Simulation summary

bare TiN(100), reaction ZnEt2 → ZnEt* + Et* (ZnEt2 = diethylzinc) at a full inhibitor layer of aniline (bound by aniline → C6H6N* + ½ H2; 4.5 per nm²), 1.78 nm² cell
functional: r²SCAN+rVV10
reacting Zn-C distance at the transition state: 2.64 Å
reacting Zn-Ti distance at the transition state: 3.11 Å
reacting C-Ti distance at the transition state: 2.26 Å